Relaxed structures from a DFT study of the reaction (CH3)2NNH2* → CH3N(CH2)NH2* + H* on Mo(110) precovered with 10.7 NH per nm²

They can include metastable forms and reference structures, such as a clean host or a free molecule. Learned potentials proposed many of the starting structures, and made any amorphous part.

A slab (H12Mo64N12), relaxed in rev-vdW-DF2 with the first 32 atoms held:
88
Lattice="10.9074 0 0 -3.6358 10.2836 0 0 0 25" pbc="T T F"
Mo 0 0 6
Mo 2.727 0 6
Mo 5.454 0 6
Mo 8.181 0 6
Mo -0.909 2.571 6
Mo 1.818 2.571 6
Mo 4.545 2.571 6
Mo 7.272 2.571 6
Mo -1.818 5.142 6
Mo 0.909 5.142 6
Mo 3.636 5.142 6
Mo 6.363 5.142 6
Mo -2.727 7.713 6
Mo 0 7.713 6
Mo 2.727 7.713 6
Mo 5.454 7.713 6
Mo 0.909 1.285 8.226
Mo 3.636 1.285 8.226
Mo 6.363 1.285 8.226
Mo 9.089 1.285 8.226
Mo 0 3.856 8.226
Mo 2.727 3.856 8.226
Mo 5.454 3.856 8.226
Mo 8.181 3.856 8.226
Mo -0.909 6.427 8.226
Mo 1.818 6.427 8.226
Mo 4.545 6.427 8.226
Mo 7.272 6.427 8.226
Mo -1.818 8.998 8.226
Mo 0.909 8.998 8.226
Mo 3.636 8.998 8.226
Mo 6.363 8.998 8.226
Mo 1.827 2.528 10.438
Mo 0.918 5.1 10.439
Mo 0.008 7.67 10.438
Mo -0.9 10.241 10.438
Mo 0.001 0.018 10.487
Mo 5.416 0.016 10.46
Mo 8.153 0.075 10.455
Mo -0.907 2.589 10.487
Mo 4.506 2.587 10.46
Mo 7.244 2.645 10.455
Mo -1.817 5.16 10.487
Mo 3.597 5.158 10.46
Mo 6.334 5.216 10.454
Mo -2.726 7.73 10.487
Mo 2.688 7.73 10.46
Mo 5.426 7.787 10.454
Mo 3.668 0.924 12.698
Mo 0.922 1.081 12.726
Mo 6.227 1.714 12.689
Mo 2.759 3.496 12.699
Mo 0.013 3.652 12.726
Mo 5.318 4.285 12.687
Mo 1.85 6.066 12.698
Mo -0.896 6.223 12.726
Mo 4.409 6.857 12.687
Mo 0.941 8.637 12.698
Mo -1.805 8.793 12.726
Mo 3.5 9.427 12.688
Mo 8.993 1.378 12.766
Mo 8.083 3.949 12.765
Mo 7.174 6.519 12.765
Mo 6.266 9.091 12.765
N 5.41 0.026 13.725
N 4.5 2.597 13.726
N 3.593 5.169 13.724
N 2.683 7.739 13.724
N -0.347 2.068 13.989
N 7.674 2.331 14.023
N -1.257 4.638 13.988
N 6.764 4.902 14.022
N -2.166 7.21 13.988
N 5.856 7.474 14.022
N -3.074 9.78 13.988
N 4.948 10.044 14.023
H 5.437 0.009 14.755
H 4.526 2.581 14.756
H 3.618 5.154 14.755
H 2.709 7.722 14.754
H -0.428 2.084 15.011
H -1.341 4.654 15.01
H -2.251 7.225 15.01
H -3.156 9.795 15.011
H 7.67 2.36 15.051
H 6.759 4.928 15.05
H 5.851 7.501 15.05
H 4.942 10.072 15.05
